Calculated properties

low-cristobalite SiO₂ (101) facet terminated by single silanols at 4.9/nm², C atom (bonded to 3 H and Al; C-Al 1.96 Å) of intact adsorbed AlMe2Cl, surface coverage 0.61 nm⁻²; r²SCAN on r²SCAN+rVV10 geometries; C Bader charge (ground state): -0.70 e; Bader charge on core-ionised C, counting the hole's positive charge: -1.40 e; adsorbate Bader electron gain in the core-hole state (overstates charge transfer): 0.08